Simulation summary

Within PBEsol, wurtzite HgS (space group P63mc) (remark: doubtful) is found to have an elastic constant C44 of 13.06 GPa, a Voigt-Reuss-Hill Poisson ratio ν_VRH of 0.381, an isotropic aggregate V_P of 3.261 km s⁻¹, a speed of sound (shear waves, polycrystal) of 1.431 km s⁻¹ and an elastic Debye temperature θ_D of 163.4 K. As measured, HgS (cinnabar, P3121) has a longitudinal speed of sound of 2.4 km/s and a transverse speed of sound of 1.27 km/s. As measured, HgS (phase not stated) has a Debye temperature of 152 K (calorimetric, extrapolated to 0 K). Al2NP (space group P3m1) was studied in PET-MAD-S 1.6 (machine-learned potential), where its elastic constant C44 equals 61.17 GPa. InGa2As2Sb (space group I-4m2) was studied in PET-OMat-S (machine-learned potential), where its elastic constant C44 equals 37.58 GPa, its Voigt-Reuss-Hill Poisson ratio ν_VRH equals 0.256, its Vickers hardness (empirical model) equals 4.355 GPa, its isotropic aggregate V_P equals 4.097 km s⁻¹, its speed of sound (shear waves, polycrystal) equals 2.347 km s⁻¹ and its elastic Debye temperature θ_D equals 256.3 K. ordered InSe0.25S0.75 (space group P3m1, trigonal) was studied in PET-MAD-S 1.6+D3(BJ) (machine-learned potential), where its elastic constant C44 equals 10.05 GPa and its Voigt-Reuss-Hill Poisson ratio ν_VRH equals 0.281.